GGA-PBEsol run on Sc10MnRu in P-1 finished: volume = 21.1 Å³ per atom
r2SCAN-L run on YSc2AlC in P4/mmm finished: volume = 19.7 Å³ per atom
GGA-PBEsol run on Sc2CoAlO6 in R3 finished: volume = 9.7 Å³ per atom
r²SCAN run on Rh4Zn3P in I4/mmm finished: volume = 13.0 Å³ per atom
MACE-MPA-0 (machine-learned potential) run on La2TaNbO8 in P-1 finished: volume = 14.1 Å³ per atom
GFN1-xTB (tight binding) run on Ga3Al5PAs7 in Pm finished: volume = 22.4 Å³ per atom
GGA-PBEsol run on Co6Pt2FeNi in Amm2 finished: volume = 11.7 Å³ per atom
r2SCAN+rVV10 run on Rh5Cu3 in Cmmm finished: volume = 12.9 Å³ per atom